First-principles data

Sr3LaAs3 (P213) / r2SCAN+rVV10 shifted to the HSE06 gap / direct-transition absorption coefficient α(589 nm) 8.9 per μm / ideal solar cell efficiency for a 0.5 μm thick absorber with direct absorption only 28.9 %
Ag2AuSn (I-4m2) / DFT-r2SCAN / electron occupation of the 5p subshell per tin atom 3.1 / tin 5p band centre (filled states only, Fermi level at zero) -3.75 eV
Y2AgAl (Fm-3m, no. 225) / DFT-r2SCAN / partial DOS of Y 4d states at E_F per eV and Y atom 0.92 / partial DOS of Ag 4d states at E_F per eV and Ag atom 0.077 / partial DOS of Al 3p states at E_F per eV and Al atom 0.16
Sc2AlB2 (Cmmm, no. 65) / DFT-r2SCAN / free-carrier plasma frequency 3.91 eV / Fermi velocity v_F (rms) 5.46 ×10⁵ m/s / ρλ 18.8 ×10⁻¹⁶ Ω m² / minimum unscreened plasma frequency 3.28 eV / Drude plasma energy (maximum over directions) 4.92 eV / resistivity–mean free path product along the best axis 12.4 ×10⁻¹⁶ Ω m²
Na2CeF6 (P321, no. 150) / DFT-r2SCAN / m* of holes parallel to the (001) plane 12 m_0 / c-axis hole effective mass 2.5 m_0
Pt2MnSi (Cmcm, no. 63) / DFT-r2SCAN / real relative permittivity (n² − k²) at 633 nm 6.7 / Im(ε) at 633 nm 19
K2CdGe2O6 (C2221, no. 20) / DFT-r2SCAN / main component V_zz of the EFG tensor at K 2.78 ×10²¹ V/m² / EFG asymmetry parameter η at the K site 0.93 / absolute value of eQV_zz/h at the potassium nucleus 4.05 MHz / highest K NQR frequency 2.30 MHz / main component V_zz of the EFG tensor at Cd 8.13 ×10²¹ V/m² / EFG asymmetry parameter η at the Cd site 0.04
ScMgPt6 (P4/mmm, no. 123) / DFT-r2SCAN / 400–700 nm absorption cross section per volume of a sphere in water in the small-particle limit 9.3 μm²/μm³ / 700–1350 nm absorption cross section per volume of a sphere in water in the small-particle limit 5.0 μm²/μm³
K2SrCeF8 (I-4m2) / DFT-r2SCAN / average net Bader charge per K atom 0.90 e / average net Bader charge per Sr atom 1.74 e / average net Bader charge per Ce atom 2.66 e / average net Bader charge per F atom -0.77 e
NiBi3 (Im-3, no. 204) / r2SCAN+rVV10 / Im ε_inter at ħω = 0.5 eV 76 / Im ε_inter at ħω = 0.75 eV 67 / Im ε_inter at ħω = 1 eV 52 / Im ε_inter at ħω = 1.25 eV 45 / Im ε_inter at ħω = 1.5 eV 33 / Im ε_inter at ħω = 2 eV 23
CuPdIrS4 (Imma) / DFT-r2SCAN / optical reflectivity R at 450 nm 37 % / optical reflectivity R at 550 nm 34 % / optical reflectivity R at 633 nm 39 % / optical reflectivity R at 650 nm 39 %
CsPmGeBr6 (P312, no. 149) / r2SCAN+rVV10 / ΔH_f -1.58 eV per atom